Q: What does LAK give for a neutral O interstitial (O(i)) in Mg4GeSiO8 (P3m1) (28-atom host supercell, chemical potentials taken from the elemental phases) (remark: doubtful: it includes the strain energy of another functional's geometry)?
A: The formation energy is 1.52 eV.

Task: estimate the DFT (PBEsol) result for a neutral Pt interstitial in Cs2PtI6 (Fm-3m) (36-atom cell, from the pure elements) (remark: doubtful).
Answer: formation energy 0.46 eV

Q: What does DFT (r2SCAN) give for a neutral missing Sb atom (VSb) (next to 1 Ga and 3 In) in GaIn2Sb3 (P3m1) (24-atom host supercell, chemical potentials taken from the elemental phases)?
A: The formation energy is 2.42 eV.

Q: What does DFT (PBEsol) give for the neutral H interstitial (H(i)) in niobium dioxide (NbO2) (I41/a) (24-site supercell, μ_Nb at the Nb-rich limit)?
A: The formation energy is 0.85 eV.

Task: estimate the PET-MAD-S 1.6 (machine-learned potential) result for a neutral N vacancy (next to 2 Hf, 3 Ti and 1 Zr) in HfZrTi2N4 (I-4m2) (32-atom cell, from the pure elements).
Answer: formation energy 3.04 eV

Q: What does DFT (r2SCAN) give for a neutral W vacancy in WAs2 (C2/m) (36-atom cell, As-rich) (remark: doubtful: it includes the strain energy of another functional's geometry)?
A: The formation energy is 0.63 eV.

Q: What does DFT (r2SCAN) give for a neutral As-on-Al antisite defect (AsAl) (next to 3 As and 1 P) in Al2InP2As (P3m1) (54-atom host supercell, chemical potentials taken from the elemental phases) (remark: doubtful)?
A: The formation energy is 2.77 eV.

Q: What does DFT (PBEsol) give for a neutral Ti-on-Si antisite (site 4 of 4) in TiSiC2 (P3m1) (48-atom cell, from the pure elements)?
A: The formation energy is 0.07 eV.

Task: estimate the DFT (PBEsol) result for a neutral Si-on-Ge antisite defect (SiGe) (site 1 of 3) in ordered Ge0.375Si0.625 (R3m) (32-site supercell, μ_Ge at the Ge-rich limit) (remark: doubtful).
Answer: formation energy -0.09 eV

Q: What does DFT (PBE) give for a neutral missing As atom (VAs) in Mg3Li2As2S (P4/mmm) (32-atom host supercell, chemical potentials taken from the elemental phases) (remark: doubtful)?
A: The formation energy is 1.86 eV.

Task: estimate the DFT (PBEsol) result for a neutral Ge-on-Si antisite defect (GeSi) in Si4GeC3 (P-43m) (32-atom host supercell, chemical potentials taken from the elemental phases).
Answer: formation energy 0.78 eV

Task: estimate the DFT (r2SCAN) result for a neutral missing Ir atom (VIr) in bilayer iridate Ir2Sr3O7 (Ccce) (48-atom host supercell, chemical potentials taken from the elemental phases).
Answer: formation energy 1.92 eV

Task: estimate the DFT (LDA) result for a neutral N-on-C antisite in Ti2HfCN2 (P3m1) (24-atom cell, from the pure elements) (remark: doubtful: it includes the strain energy of another functional's geometry).
Answer: formation energy -2.72 eV

Task: estimate the MACE-MPA-0+D3(BJ) (machine-learned potential) result for a neutral missing Se atom (VSe) (site 1 of 2) in MoW2S4Se2 (P3m1) (36-atom host supercell, chemical potentials taken from the elemental phases).
Answer: formation energy 2.58 eV

Task: estimate the DFT (LDA) result for a neutral Te vacancy (site 5 of 7) in Ge2Sb4SeTe7 (P1) (28-atom cell, from the pure elements) (remark: doubtful: it includes the strain energy of another functional's geometry).
Answer: formation energy 1.55 eV

Q: What does PBE+D3 give for a neutral O interstitial in CsKBr2 (R-3m) (28-atom cell, from the pure elements)?
A: The formation energy is 0.80 eV.

Q: What does DFT (r2SCAN) give for a neutral Os interstitial (Os(i)) in Os2CsO6 (I41/amd) (36-atom host supercell, chemical potentials taken from the elemental phases) (remark: doubtful)?
A: The formation energy is 3.62 eV.

Task: estimate the PBE+D3(BJ) result for a neutral missing Mg atom (VMg) in magnesia (MgO) (32-site supercell, μ_O at the O-rich limit) (remark: doubtful: it includes the strain energy of another functional's geometry).
Answer: formation energy 3.44 eV

Q: What does MACE-MPA-0 (machine-learned potential) give for a neutral missing Ba atom (VBa) in SnNbBa2O6 (P4/mmm) (30-atom host supercell, chemical potentials taken from the elemental phases)?
A: The formation energy is 2.81 eV.

Q: What does PBE+D3(BJ) give for the neutral O interstitial (O(i)) in aluminum (Al) (27-atom host supercell, chemical potentials taken from the elemental phases) (remark: doubtful: it includes the strain energy of another functional's geometry)?
A: The formation energy is -3.62 eV.

Task: estimate the MACE-MPA-0 (machine-learned potential) result for a neutral Te-on-S antisite defect (TeS) in Cd3Mg3S3Te2Se (P31m) (36-atom host supercell, chemical potentials taken from the elemental phases).
Answer: formation energy 0.51 eV

Q: What does DFT (LDA) give for a neutral missing O atom (VO) (site 5 of 6) in ordered Hf0.25Zr0.75O2 (Pmm2) (24-atom host supercell, chemical potentials taken from the elemental phases) (remark: doubtful: it includes the strain energy of another functional's geometry)?
A: The formation energy is 6.80 eV.

Q: What does PBE+D4 give for a neutral P interstitial (P(i)) in phosphorus (P) (Cmce) (48-atom host supercell, chemical potentials taken from the elemental phases) (remark: doubtful: it includes the strain energy of another functional's geometry)?
A: The formation energy is 2.16 eV.

Q: What does DFT (PBEsol) give for a neutral Ga vacancy in Ga2InP2As (Cm) (30-atom cell, from the pure elements)?
A: The formation energy is 3.82 eV.

Task: estimate the DFT (PBEsol) result for a neutral As-on-Al antisite defect (AsAl) (site 3 of 5) in Al5GaAs4Sb2 (P1) (24-atom host supercell, chemical potentials taken from the elemental phases).
Answer: formation energy 2.00 eV

Q: What does PET-OMat-S+D3(BJ) (machine-learned potential) give for a neutral missing N atom (VN) (site 1 of 3) in Ga2NP (P3m1) (36-atom host supercell, chemical potentials taken from the elemental phases)?
A: The formation energy is 2.64 eV.

Task: estimate the MACE-MPA-0 (machine-learned potential) result for a neutral missing Ga atom (VGa) (next to 8 Ga, 3 Nb and 1 Ta) in ordered Ta0.5Nb0.5Ga3 (C2/m) (24-atom host supercell, chemical potentials taken from the elemental phases).
Answer: formation energy 1.05 eV

Q: What does DFT (PBE) give for a neutral Sn-on-Ge antisite (site 3 of 3) in SnGe3Si2N8 (Pm) (28-atom cell, from the pure elements) (remark: doubtful: it includes the strain energy of another functional's geometry)?
A: The formation energy is 1.90 eV.

Task: estimate the DFT (LDA) result for a neutral missing Ni atom (VNi) (next to 3 Al, 1 Sb and 4 Ti) in AlNi2Ti2Sb (R3m) (24-atom host supercell, chemical potentials taken from the elemental phases) (remark: doubtful: it includes the strain energy of another functional's geometry).
Answer: formation energy 2.96 eV

Task: estimate the SevenNet-0 (machine-learned potential) result for a neutral Pd vacancy (next to 2 Pd, 2 Pt and 6 Si) in IrPtPd2Si4 (Pm) (32-atom cell, from the pure elements).
Answer: formation energy 1.38 eV

Q: What does DFT (PBEsol) give for a neutral Sn vacancy in SnSiGe2 (R3m) (28-atom cell, from the pure elements)?
A: The formation energy is 1.80 eV.

Task: estimate the AM05 result for a neutral Ga-on-Sc antisite defect (GaSc) in GaAl2Sc3N6 (R3) (24-atom host supercell, chemical potentials taken from the elemental phases) (remark: doubtful: it includes the strain energy of another functional's geometry).
Answer: formation energy 2.17 eV